DFT results

amorphous SiO₂ with 4.1 OH per 100 Å² of surface, reaction O-H* + Ru(EtCp)2 → O-Ru(EtCp)* + EtCpH (Ru(EtCp)2 = bis(ethylcyclopentadienyl)ruthenium) at a full inhibitor layer of 2,2,6,6-tetramethyl-3,5-heptanedione (enol) (bound by Hthd + OH* → C11H19O2* + H2O; 1.4 per nm²), less one molecule per cell,, 1.45 nm² surface unit cell, gas-phase pressure of 10 Pa / transition-state theory on ωB97M-V//r²SCAN+rVV10 (remark: not checked against measurements; one patch of a glass that a learned potential made; the product can fall back, so it assumes a further step that takes 1 s; the slab has a lower form; with estimated vibrations) / log₁₀ of the net reaction rate per surface site (s⁻¹) at 150 °C, side reactions ignored -12.4 / log₁₀ of the net reaction rate per surface site (s⁻¹) at 250 °C, side reactions ignored -12.8 / log₁₀ of the net reaction rate per surface site (s⁻¹) at 350 °C, side reactions ignored -12.6